[r2SCAN+rVV10] 3C-SiC(001) (2×1), H-covered apart from the site, reaction SiCl3CH3(g) → SiCl2CH3* + Cl* (dissociative adsorption) at the two atoms of one dimer (bare Si and bare Si), 1.52 nm² cell: length of the new Si-Si bond in the product = 2.42 Å, length of the new Cl-Si bond in the product = 2.06 Å
[r2SCAN+rVV10] otherwise hydrogen-terminated Si(110) surface, reaction SiH2Cl2(g) → SiHCl2* + H* (dissociative adsorption) at two top atoms that face each other across a trough (bare Si and bare Si), 1.25 nm² cell: length of the new Si-Si bond in the product = 2.36 Å, length of the new H-Si bond in the product = 1.49 Å